Simulation summary

## amorphous SiO2 with 2.1 OSiMe3 and 2.1 OH per nm², O atom (in C2H4O; bonded to C, and to Si of the surface) of reacted MeCHO (turned into C3H7O (with CH3 from the slab, on Si)), coverage 0.69 per nm²
PBEsol ΔSCF on r2SCAN+rVV10 geometries results
remark: its lab check passed, but had no case like this; one small patch, and a learned potential made the glass; the surface is metastable, as it has a lower form; other products may be lower
E_B(O 1s) (adsorbate-free surface E_vac = 0, calibrated to one experimental line): 536.64 eV
O 1s binding energy shift relative to the substrate peak: -0.91 eV

## hydroxylated β-Ga2O3(010), with 5.8 terminal OH and 5.8 bridging OH per nm², surface O atom (bonded to H and Ga, and to Ti of the adsorbate; 0.3 Å below the adsorbate-free surface's top heavy atom) beside the adsorbed product of the step O-H* + Ti(NMe2)4 → O-Ti(NMe2)3* + HNMe2, coverage 0.73 per nm²
HSE06 ΔSCF on r2SCAN+rVV10 geometries results
remark: its lab check passed, but had no case like this; the product may have lower forms
E_B(O 1s) (adsorbate-free surface E_vac = 0, calibrated to one experimental line): 537.19 eV
O 1s binding energy shift relative to the substrate peak: 1.44 eV

## clean monoclinic HfO2(001) surface, surface O atom (bonded to 2 Hf, and to Zr of the adsorbate; 0.2 Å above the adsorbate-free surface's top heavy atom) beside intact adsorbed ZrCl4, adsorbed at a surface density of 0.95 × 10¹⁴ per cm²
r2SCAN ΔSCF on r2SCAN+rVV10 geometries results
remark: its lab check passed, but had no case like this; the surface is metastable, as it has a lower form; partly dissociated, with a bond stretched by over 18%; a bond of the surface opens
E_B(O 1s) (adsorbate-free surface E_vac = 0, calibrated to one experimental line): 536.09 eV
O 1s binding energy shift relative to the substrate peak: 0.05 eV
O 1s BE shift from the substrate line (initial-state part only): -0.01 eV
final-state component of the O 1s CLS (referenced to the substrate line): 0.06 eV

## Mo(110) surface with a 1/2 ML (2×1) oxygen overlayer in threefold sites, surface O atom (bonded to 3 Mo, and to Hf of the adsorbate; 0.3 Å above the adsorbate-free surface's top heavy atom) beside reacted Hf(MeCp)2Me(OMe) (split into C13H17HfO (on Mo and O) and CH3 (on Mo)), adsorbed at a surface density of 0.55 × 10¹⁴ per cm²
r2SCAN ΔSCF on r2SCAN+rVV10 geometries results
remark: its lab check passed, but had no case like this; other products may be lower
O 1s binding energy (referenced to the Fermi level, calibrated to one measured line): 530.79 eV

## hydroxylated monoclinic ZrO2 (-111) facet with 4.5 μ-OH groups per nm², O atom (bonded to C, and to Zr of the surface) of intact adsorbed W(CO)6, adsorbed at a surface density of 0.75 × 10¹⁴ per cm²
PBEsol ΔSCF on r2SCAN+rVV10 geometries results
remark: its lab check passed, but had no case like this
E_B(O 1s) (adsorbate-free surface E_vac = 0, calibrated to one experimental line): 538.99 eV
O 1s binding energy shift relative to the substrate peak: 4.16 eV

## clean Ge(100)-p(2×2) surface with asymmetric dimers, O atom (in MoO2; bonded to Mo) of the adsorbed product of the step MoO2Cl* → MoO2* + Cl* (earlier: MoO2Cl2 dissociates at its bond to Cl), adsorbed at a surface density of 0.78 × 10¹⁴ per cm²
r2SCAN ΔSCF on r2SCAN+rVV10 geometries results
remark: its lab check passed, but had no case like this; the product may have lower forms; less sure, as electrons probably drifted into a level that the hole pulls down
E_B(O 1s) (adsorbate-free surface E_vac = 0, calibrated to one experimental line): 534.84 eV

## hydroxylated wurtzite ZnO(0001), with 5.6 bridging OH per nm², O atom (in C9H21O3Ti; bonded to C and Ti; one of 2 alike) of the adsorbed product of the step O-H* + Ti(OiPr)4 → O-Ti(OiPr)3* + iPrOH, coverage 0.92 per nm²
r2SCAN ΔSCF on r2SCAN+rVV10 geometries results
remark: its lab check passed, but had no case like this; the slab has an unscreened polarization field; the slab's own field lowers the top's lines by roughly 0.2 eV against the substrate's; the product may have lower forms
E_B(O 1s) (adsorbate-free surface E_vac = 0, calibrated to one experimental line): 533.32 eV
O 1s binding energy shift relative to the substrate peak: 0.04 eV
O 1s BE shift from the substrate line (initial-state part only): -0.79 eV

## clean, dimerized Si0.5Ge0.5(100) with p(2x2) dimer buckling, O atom (bonded to 2 O) of intact adsorbed O3, adsorbed at a surface density of 0.82 × 10¹⁴ per cm²
HSE06 ΔSCF on r2SCAN+rVV10 geometries results
remark: one random arrangement of the alloy; at best metastable, as a reacted form is lower; less sure, as electrons probably drifted into a level that the hole pulls down
E_B(O 1s) (adsorbate-free surface E_vac = 0, calibrated to one experimental line): 538.07 eV

## (10-10)-oriented GaN whose outermost Ga atoms each carry one OH and whose outermost N atoms each carry one H, surface O atom (bonded to H and Ga, and to Hf of the adsorbate; donating an H bond to O; level with the adsorbate-free surface's top heavy atom) beside reacted Hf(NMe2)4 (split into C6H18HfN3 (on O) and C2H7N (with H from the slab, with no bond to the surface)), adsorbed at a surface density of 1.01 × 10¹⁴ per cm²
HSE06 ΔSCF on r2SCAN+rVV10 geometries results
remark: its lab check passed, but had no case like this; other products may be lower
E_B(O 1s) (adsorbate-free surface E_vac = 0, calibrated to one experimental line): 536.62 eV

## W(110) surface with a 1/2 ML (2×1) oxygen overlayer in threefold sites, O atom (in ClMoO2; bonded to Mo, and to W of the surface) of reacted MoO2Cl2 (split into ClMoO2 (on W) and Cl (on W)), adsorbed at a surface density of 0.88 × 10¹⁴ per cm²
RPBE ΔSCF on r2SCAN+rVV10 geometries results
remark: its lab check passed, but had no case like this; other products may be lower
O 1s binding energy (referenced to the Fermi level, calibrated to one measured line): 530.42 eV

## hydroxylated (0001) surface of α-Al2O3 with a bridging OH density of 15.3 nm⁻², O atom (in CH3AlClO3; bonded to 2 O) of the adsorbed product of the step O-AlMeCl* + O3 → O-AlCl(CH2-OOOH)* (earlier: AlMe2Cl monomer binds at O-H and loses Me as CH4), adsorbed at a surface density of 0.73 × 10¹⁴ per cm²
r2SCAN ΔSCF on r2SCAN+rVV10 geometries results
remark: its lab check passed, but had no case like this; the product may have lower forms; less sure, as electrons probably drifted into a level that the hole pulls down
E_B(O 1s) (adsorbate-free surface E_vac = 0, calibrated to one experimental line): 538.93 eV
O 1s binding energy shift relative to the substrate peak: 4.69 eV
final-state component of the O 1s CLS (referenced to the substrate line): 0.38 eV

## (2×2)-O_fcc/Ir(111) at θ_O = 0.25, O atom (bonded to W) of intact adsorbed WOCl4, adsorbed at a surface density of 0.98 × 10¹⁴ per cm²
RPBE ΔSCF on r2SCAN+rVV10 geometries results
remark: its lab check passed, but had no case like this; partly dissociated, with a bond stretched by over 18%; at best metastable, as a reacted form is lower; a bond of the surface opens
O 1s binding energy (referenced to the Fermi level, calibrated to one measured line): 529.86 eV

## amorphous InGaZnO4 with 6.9 OH per nm², surface O atom (bonded to Zn and Ga, and to Ti of the adsorbate; 0.5 Å below the adsorbate-free surface's top heavy atom) beside the adsorbed product of the step O-Ti(NMe2)3* + H2O → O-Ti(NMe2)2(OH)* + HNMe2 (earlier: Ti(NMe2)4 binds at O-H and loses NMe2 as HNMe2), coverage 0.86 per nm²
r2SCAN ΔSCF on r2SCAN+rVV10 geometries results
remark: its lab check passed, but had no case like this; one small patch, and a learned potential made the glass; the surface is metastable, as it has a lower form; the product may have lower forms
E_B(O 1s) (adsorbate-free surface E_vac = 0, calibrated to one experimental line): 534.61 eV
O 1s binding energy shift relative to the substrate peak: 0.07 eV
O 1s BE shift from the substrate line (initial-state part only): -0.11 eV
final-state component of the O 1s CLS (referenced to the substrate line): 0.18 eV

## clean Ti(0001) surface, O atom (in CH3O; bonded to C, and to 3 Ti of the surface) of reacted MeOH (split into CH3O (on Ti) and H (on Ti)), adsorbed at a surface density of 0.84 × 10¹⁴ per cm²
PBEsol ΔSCF on r2SCAN+rVV10 geometries results
remark: its lab check passed, but had no case like this; other products may be lower
O 1s binding energy (referenced to the Fermi level, calibrated to one measured line): 532.54 eV

## W(001)/orthorhombic Hf0.5Zr0.5O2/W(001) stack, O atom (bonded to 2 Zr at 2.13 to 2.31 Å and 2 Hf at 2.17 to 2.30 Å; 3.5 Å from the defect's centre; 4.1 Å into the orthorhombic Hf0.5Zr0.5O2 from the electrode's outer plane that the polarization points away from) at interstitial H (1.5 Å into the orthorhombic Hf0.5Zr0.5O2 from the electrode's outer plane that the polarization points away from) in a stack
r2SCAN ΔSCF results
remark: atoms' shifts narrowly missed their lab check; one small model of the interface; the oxide's binding energies are probably too high
O 1s BE (vs. E_F, calibrated to one measured line): 531.03 eV

## Si(100)-(2×1), with one F on each dimer atom, O atom (in C5H2F6O2; bonded to H and C; donating an H bond to O) of reacted hexafluoroacetylacetone (enol) (inserted into a surface Si-Si bond), coverage 0.85 per nm²
r2SCAN ΔSCF on r2SCAN+rVV10 geometries results
remark: its lab check passed, but had no case like this; other products may be lower
E_B(O 1s) (adsorbate-free surface E_vac = 0, calibrated to one experimental line): 539.28 eV

## fluorinated (111) face of bixbyite-structured Y2O3 carrying 3.1 bridging fluorine atoms per square nanometer, surface O atom (bonded to H and 3 Y; 0.6 Å below the adsorbate-free surface's top heavy atom) beside reacted acetylacetone (enol) (split into C5H7O2 (on Y) and H (on O)), adsorbed at a surface density of 0.52 × 10¹⁴ per cm²
PBEsol ΔSCF on r2SCAN+rVV10 geometries results
remark: its lab check passed, but had no case like this; other products may be lower
E_B(O 1s) (adsorbate-free surface E_vac = 0, calibrated to one experimental line): 536.47 eV
O 1s binding energy shift relative to the substrate peak: 2.25 eV

## amorphous Ta2O5 with 4.7 OH per nm², surface O atom (bonded to 2 H and Ta; donating an H bond to Br; 2.0 Å below the adsorbate-free surface's top heavy atom) beside reacted HBr (split into Br (on Ta) and H (on O)), coverage 0.79 per nm²
r2SCAN ΔSCF on r2SCAN+rVV10 geometries results
remark: its lab check passed, but had no case like this; one small patch, and a learned potential made the glass; the surface is metastable, as it has a lower form; other products may be lower
E_B(O 1s) (adsorbate-free surface E_vac = 0, calibrated to one experimental line): 538.63 eV
O 1s binding energy shift relative to the substrate peak: 3.40 eV
O 1s BE shift from the substrate line (initial-state part only): 1.47 eV
final-state component of the O 1s CLS (referenced to the substrate line): 1.93 eV

## clean Co(0001) surface, O atom (in Cl3OW; bonded to W, and to Co of the surface) of reacted WOCl4 (split into Cl3OW (on Co) and Cl (on Co)), adsorbed at a surface density of 1.19 × 10¹⁴ per cm²
RPBE ΔSCF on r2SCAN+rVV10 geometries results
remark: its lab check passed, but had no case like this; other products may be lower
O 1s binding energy (referenced to the Fermi level, calibrated to one measured line): 530.31 eV

## Ru(0001), with a quarter layer of O in hcp hollows (2×2), surface O atom (bonded to 2 Ru, and to Ti of the adsorbate; 0.4 Å above the adsorbate-free surface's top heavy atom) beside intact adsorbed TiF4, coverage 0.99 per nm²
PBEsol ΔSCF on r2SCAN+rVV10 geometries results
remark: its lab check passed, but had no case like this; a bond of the surface opens
O 1s binding energy (referenced to the Fermi level, calibrated to one measured line): 530.29 eV